Within r2SCAN+rVV10, La3Au2Sb3 [P6_3/mmc] is found to have a lanthanum 5d density of states at the Fermi energy per eV per lanthanum atom of 0.13, a lanthanum 4f density of states at the Fermi energy per eV per lanthanum atom of 0.012, a gold 5d density of states at the Fermi energy per eV per gold atom of 0.016, an antimony 5s density of states at the Fermi energy per eV per antimony atom of 0.003 and an antimony 5p density of states at the Fermi energy per eV per antimony atom of 0.019.
Hf2TiCo2Si3 [Cmcm] was studied in r2SCAN meta-GGA, where its hafnium 5d density of states at the Fermi energy per eV per hafnium atom equals 0.56, its titanium 3d density of states at the Fermi energy per eV per titanium atom equals 1.38, its cobalt 3d density of states at the Fermi energy per eV per cobalt atom equals 0.72 and its silicon 3p density of states at the Fermi energy per eV per silicon atom equals 0.12.
Within r2SCAN meta-GGA, YPd6Ge4 [P-6m2] is found to have an yttrium 4d density of states at the Fermi energy per eV per yttrium atom of 0.75, a palladium 4d density of states at the Fermi energy per eV per palladium atom of 0.24, a germanium 4s density of states at the Fermi energy per eV per germanium atom of 0.042 and a germanium 4p density of states at the Fermi energy per eV per germanium atom of 0.39.
Ti4Rh4Pt5 [I4/m] was studied in r2SCAN meta-GGA, where its titanium 3d density of states at the Fermi energy per eV per titanium atom equals 0.54, its rhodium 4d density of states at the Fermi energy per eV per rhodium atom equals 0.53 and its platinum 5d density of states at the Fermi energy per eV per platinum atom equals 0.26.
Within r2SCAN meta-GGA, CuIn2 [C2/c] is found to have a copper 3d density of states at the Fermi energy per eV per copper atom of 0.082, an indium 5s density of states at the Fermi energy per eV per indium atom of 0.098 and an indium 5p density of states at the Fermi energy per eV per indium atom of 0.33.
Pd2Pt2Cu5 [P-1] was studied in r2SCAN meta-GGA, where its palladium 4d density of states at the Fermi energy per eV per palladium atom equals 0.51, its platinum 5d density of states at the Fermi energy per eV per platinum atom equals 0.50 and its copper 3d density of states at the Fermi energy per eV per copper atom equals 0.15.
CaPtCuSi2 [I-4m2] was studied in r2SCAN meta-GGA, where its calcium 3d density of states at the Fermi energy per eV per calcium atom equals 0.37, its platinum 5d density of states at the Fermi energy per eV per platinum atom equals 0.38, its copper 3d density of states at the Fermi energy per eV per copper atom equals 0.16 and its silicon 3p density of states at the Fermi energy per eV per silicon atom equals 0.43.
LaMg4Ag [P-62m] was studied in r2SCAN meta-GGA, where its lanthanum 5d density of states at the Fermi energy per eV per lanthanum atom equals 1.82, its lanthanum 4f density of states at the Fermi energy per eV per lanthanum atom equals 0.11 and its silver 4d density of states at the Fermi energy per eV per silver atom equals 0.039.